Computed values

| compound | space group | system | method | remark | result |
|---|---|---|---|---|---|
| SrLaAuS3 | Cmcm | holes | r²SCAN with spin–orbit coupling | - | maximum power factor divided by relaxation time at room temperature with a Seebeck coefficient magnitude of at least 100 μV/K 6.6 ×10¹⁰ W/(m K² s) |
| PtSnO4 | I41md | holes | HSE06 with spin–orbit coupling | - | maximum PF/τ at room temperature 13 ×10¹⁰ W/(m K² s); maximum PF/τ at 600 K 18 ×10¹⁰ W/(m K² s); maximum PF/τ at 900 K 20 ×10¹⁰ W/(m K² s) |
| Ca3AsCl3 | Pm-3m | electrons | r²SCAN with spin–orbit coupling | - | maximum PF/τ at room temperature 12 ×10¹⁰ W/(m K² s); maximum PF/τ at 600 K 35 ×10¹⁰ W/(m K² s); maximum PF/τ at 900 K 63 ×10¹⁰ W/(m K² s) |
| Ta3Sb | Pm-3n | holes | r²SCAN with spin–orbit coupling | The undoped crystal's own electrons and holes change the coefficient by 10 μV/K or more up to 10²¹ per cm³ at 300 K, up to 10²¹ at 600 K and up to 10²¹ at 900 K, and the second set's often at heavier doping and lower temperature too. Those values hang on the overlap, and on giving electrons and holes the same relaxation time. HSE06 gives these bands no gap | maximum PF/τ at room temperature 4.6 ×10¹⁰ W/(m K² s); maximum PF/τ at 600 K 13 ×10¹⁰ W/(m K² s); maximum PF/τ at 900 K 18 ×10¹⁰ W/(m K² s) |
| SrCuScSe3 | P21/m, No. 11 | holes | r²SCAN with spin–orbit coupling | The undoped crystal's own electrons and holes change the coefficient by 10 μV/K or more up to 10¹⁸ per cm³ at 600 K and up to 10¹⁹ at 900 K, and the second set's often at heavier doping and lower temperature too. Those values, of which some even have their sign reversed, hang on the gap, and on giving electrons and holes the same relaxation time. r2SCAN usually makes a gap too narrow. HSE06 gives these bands a gap of 1.27 eV | maximum PF/τ at room temperature 9.9 ×10¹⁰ W/(m K² s); maximum PF/τ at 600 K 16 ×10¹⁰ W/(m K² s); maximum PF/τ at 900 K 21 ×10¹⁰ W/(m K² s) |
| Sr4SnSe5 | I4 | holes | r²SCAN with spin–orbit coupling | - | maximum PF/τ at room temperature 24 ×10¹⁰ W/(m K² s); maximum PF/τ at 600 K 32 ×10¹⁰ W/(m K² s); maximum PF/τ at 900 K 34 ×10¹⁰ W/(m K² s) |
| PbS2 | I4/mcm, No. 140 | holes | HSE06 with spin–orbit coupling | - | maximum PF/τ at room temperature 1.7 ×10¹⁰ W/(m K² s); maximum PF/τ at 600 K 5.9 ×10¹⁰ W/(m K² s); maximum PF/τ at 900 K 23 ×10¹⁰ W/(m K² s) |
| BaSr4S5 | Immm | holes | HSE06 with spin–orbit coupling | - | maximum power factor divided by relaxation time at room temperature with a Seebeck coefficient magnitude of at least 100 μV/K 16 ×10¹⁰ W/(m K² s) |
| Ca3(BO3)As | P63/mmc, No. 194 | electrons | HSE06 with spin–orbit coupling | - | maximum power factor divided by relaxation time at room temperature with a Seebeck coefficient magnitude of at least 100 μV/K 2.4 ×10¹⁰ W/(m K² s); maximum power factor divided by relaxation time at 600 K with a Seebeck coefficient magnitude of at least 100 μV/K 37 ×10¹⁰ W/(m K² s) |
| KMgH3 | Pm-3m, No. 221 | electrons | HSE06 with spin–orbit coupling | - | maximum PF/τ at room temperature 2.5 ×10¹⁰ W/(m K² s); maximum PF/τ at 600 K 6.9 ×10¹⁰ W/(m K² s); maximum PF/τ at 900 K 12 ×10¹⁰ W/(m K² s) |
| Ga2Te5 | I4/m, No. 87 | electrons | HSE06 with spin–orbit coupling | - | maximum power factor divided by relaxation time at room temperature with a Seebeck coefficient magnitude of at least 100 μV/K 13 ×10¹⁰ W/(m K² s) |
| K3Na(SO4)2 | P-3m1 | holes | HSE06 with spin–orbit coupling | The holes are so heavy that they may hop rather than move in bands, which the calculation assumes | maximum PF/τ at room temperature 18 ×10¹⁰ W/(m K² s); maximum PF/τ at 600 K 19 ×10¹⁰ W/(m K² s); maximum PF/τ at 900 K 18 ×10¹⁰ W/(m K² s) |
| rhombohedral AgBiSe2 | R-3m, No. 166 | electrons | HSE06 with spin–orbit coupling | - | maximum PF/τ at room temperature 4.9 ×10¹⁰ W/(m K² s); maximum PF/τ at 600 K 17 ×10¹⁰ W/(m K² s); maximum PF/τ at 900 K 41 ×10¹⁰ W/(m K² s) |
| β-Ag2Te | - | electrons | r²SCAN with spin–orbit coupling | The undoped crystal's own electrons and holes change the coefficient by 10 μV/K or more up to 10¹⁹ per cm³ at 300 K, up to 10¹⁹ at 600 K and up to 10²⁰ at 900 K, and the second set's often at heavier doping and lower temperature too. Those values, of which some even have their sign reversed, hang on the overlap, and on giving electrons and holes the same relaxation time. r2SCAN can close a real gap. HSE06 gives these bands a gap of 0.03 eV | maximum PF/τ at room temperature 0.99 ×10¹⁰ W/(m K² s); maximum PF/τ at 600 K 3.3 ×10¹⁰ W/(m K² s); maximum PF/τ at 900 K 9.2 ×10¹⁰ W/(m K² s) |
| RbLi2(NH2)3 | Cmcm, No. 63 | electrons | HSE06 with spin–orbit coupling | - | maximum PF/τ at room temperature 2.9 ×10¹⁰ W/(m K² s); maximum PF/τ at 600 K 8.0 ×10¹⁰ W/(m K² s); maximum PF/τ at 900 K 14 ×10¹⁰ W/(m K² s) |
| Sr2ZnTe2F2 | P-4m2, No. 115 | electrons | r²SCAN with spin–orbit coupling | - | maximum power factor divided by relaxation time at room temperature with a Seebeck coefficient magnitude of at least 100 μV/K 2.2 ×10¹⁰ W/(m K² s) |
| LiBa2Si3 | Fddd, No. 70 | holes | HSE06 with spin–orbit coupling | - | maximum PF/τ at room temperature 9.0 ×10¹⁰ W/(m K² s); maximum PF/τ at 600 K 16 ×10¹⁰ W/(m K² s); maximum PF/τ at 900 K 16 ×10¹⁰ W/(m K² s) |
| tetragonal LaOCl | - | holes | r²SCAN with spin–orbit coupling | - | maximum PF/τ at room temperature 27 ×10¹⁰ W/(m K² s); maximum PF/τ at 600 K 46 ×10¹⁰ W/(m K² s); maximum PF/τ at 900 K 53 ×10¹⁰ W/(m K² s) |
| Sn2O3 | C2/m, No. 12 | electrons | HSE06 with spin–orbit coupling | - | maximum PF/τ at room temperature 10 ×10¹⁰ W/(m K² s); maximum PF/τ at 600 K 27 ×10¹⁰ W/(m K² s); maximum PF/τ at 900 K 47 ×10¹⁰ W/(m K² s) |
| SrSnSiS4 | P21/m | holes | r²SCAN with spin–orbit coupling | - | maximum PF/τ at room temperature 11 ×10¹⁰ W/(m K² s); maximum PF/τ at 600 K 22 ×10¹⁰ W/(m K² s); maximum PF/τ at 900 K 27 ×10¹⁰ W/(m K² s) |
| Y4Te3Se2S2 | C2/m, No. 12 | electrons | HSE06 with spin–orbit coupling | - | maximum power factor divided by relaxation time at room temperature with a Seebeck coefficient magnitude of at least 100 μV/K 27 ×10¹⁰ W/(m K² s) |
| Ga4SnSb2Se | I-42m, No. 121 | electrons | HSE06 with spin–orbit coupling | - | maximum PF/τ at room temperature 4.3 ×10¹⁰ W/(m K² s); maximum PF/τ at 600 K 16 ×10¹⁰ W/(m K² s); maximum PF/τ at 900 K 35 ×10¹⁰ W/(m K² s) |
| KAuTe | P63/mmc, No. 194 | holes | r²SCAN with spin–orbit coupling | The undoped crystal's own electrons and holes change the coefficient by 10 μV/K or more up to 10²⁰ per cm³ at 300 K, up to 10²⁰ at 600 K and up to 10²⁰ at 900 K, and the second set's often at heavier doping and lower temperature too. Those values, of which some even have their sign reversed, hang on the overlap, and on giving electrons and holes the same relaxation time. r2SCAN can close a real gap | maximum PF/τ at room temperature 6.6 ×10¹⁰ W/(m K² s); maximum PF/τ at 600 K 22 ×10¹⁰ W/(m K² s); maximum PF/τ at 900 K 38 ×10¹⁰ W/(m K² s) |
| Na4SnO3 | Cc, No. 9 | electrons | HSE06 with spin–orbit coupling | - | maximum PF/τ at room temperature 7.2 ×10¹⁰ W/(m K² s); maximum PF/τ at 600 K 15 ×10¹⁰ W/(m K² s); maximum PF/τ at 900 K 22 ×10¹⁰ W/(m K² s) |
| Na4P4O12·4H2O | P-1, No. 2 | holes | r²SCAN with spin–orbit coupling | The holes are so heavy that they may hop rather than move in bands, which the calculation assumes | maximum PF/τ at room temperature 2.2 ×10¹⁰ W/(m K² s); maximum PF/τ at 600 K 2.0 ×10¹⁰ W/(m K² s); maximum PF/τ at 900 K 1.9 ×10¹⁰ W/(m K² s) |
| stannite Ag2CdSnS4 | - | holes | HSE06 with spin–orbit coupling | - | maximum PF/τ at room temperature 11 ×10¹⁰ W/(m K² s); maximum PF/τ at 600 K 38 ×10¹⁰ W/(m K² s); maximum PF/τ at 900 K 62 ×10¹⁰ W/(m K² s) |
| NbSbO4 | Pna21, No. 33 | holes | r²SCAN with spin–orbit coupling | - | maximum PF/τ at room temperature 13 ×10¹⁰ W/(m K² s); maximum PF/τ at 600 K 25 ×10¹⁰ W/(m K² s); maximum PF/τ at 900 K 31 ×10¹⁰ W/(m K² s) |
| ZnMo2O7 | P21, No. 4 | holes | r²SCAN with spin–orbit coupling | - | maximum PF/τ at room temperature 11 ×10¹⁰ W/(m K² s); maximum PF/τ at 600 K 17 ×10¹⁰ W/(m K² s); maximum PF/τ at 900 K 17 ×10¹⁰ W/(m K² s) |
| Sr5Ga6O14 | P21/c, No. 14 | holes | HSE06 with spin–orbit coupling | The holes are so heavy that they may hop rather than move in bands, which the calculation assumes | maximum PF/τ at room temperature 4.1 ×10¹⁰ W/(m K² s); maximum PF/τ at 600 K 3.7 ×10¹⁰ W/(m K² s); maximum PF/τ at 900 K 3.9 ×10¹⁰ W/(m K² s) |
| ZnAl2TeSe3 | P1, No. 1 | electrons | r²SCAN with spin–orbit coupling | - | maximum PF/τ at room temperature 8.2 ×10¹⁰ W/(m K² s); maximum PF/τ at 600 K 30 ×10¹⁰ W/(m K² s); maximum PF/τ at 900 K 59 ×10¹⁰ W/(m K² s) |
| Sr2ZnBiP | P21/m, No. 11 | holes | r²SCAN with spin–orbit coupling | The undoped crystal's own electrons and holes change the coefficient by 10 μV/K or more up to 10¹⁸ per cm³ at 600 K and up to 10¹⁹ at 900 K, and the second set's often at heavier doping and lower temperature too. Those values hang on the gap, and on giving electrons and holes the same relaxation time. r2SCAN usually makes a gap too narrow. HSE06 gives these bands a gap of 0.68 eV | maximum PF/τ at room temperature 3.0 ×10¹⁰ W/(m K² s); maximum PF/τ at 600 K 8.4 ×10¹⁰ W/(m K² s); maximum PF/τ at 900 K 15 ×10¹⁰ W/(m K² s) |
| C10H16Ag2I4N4 | P-1, No. 2 | holes | r²SCAN with spin–orbit coupling | - | maximum PF/τ at room temperature 5.6 ×10¹⁰ W/(m K² s); maximum PF/τ at 600 K 7.4 ×10¹⁰ W/(m K² s); maximum PF/τ at 900 K 7.3 ×10¹⁰ W/(m K² s) |